Computed values

formula, symmetry, case, theory, remark, formation energy [eV/atom], observed
ZrTe2.25S0.75, #11, random solid solution, r2SCAN+rVV10, -, -0.94, -
hexagonal RuScGe, #189, -, r2SCAN, -, -0.85, -
SrPt1.5Cu0.5Sb2, P4/nmm, random alloy, r2SCAN, "The cell didn't keep the structure that is given, since the atoms of one kind of site moved 0.30 Å together, so its values are those of a distorted form", -0.76, -
SiO2, P6222, -, r2SCAN, -, -3.01, "SiO2 (phase not stated): formation enthalpy -910.9 kJ/mol (298.15 K, solid)"
Rb2Os3O5Cl7, C2/c, -, r2SCAN, -, -1.25, -
(Ag0.25Cu0.75)2ZnSiS4, #7, random solid solution, r2SCAN, -, -0.65, -
Zr0.25Hf0.75Ge2, #63, random solid solution, r2SCAN, -, -0.52, -
rhombohedral Pd3Se2, #155, -, r2SCAN, -, -0.31, -
orthorhombic WYN2, #62, -, r2SCAN, -, -1.26, -
Sc0.75Bi0.25VO4, #141, random solid solution, r2SCAN, -, -2.87, -
GeSn (Sn content 75.6%), #227, random solid solution, r2SCAN, -, 0.04, -
PtS, P42/mmc, -, r2SCAN, -, -0.55, formation enthalpy -81.6 kJ/mol (cooperite)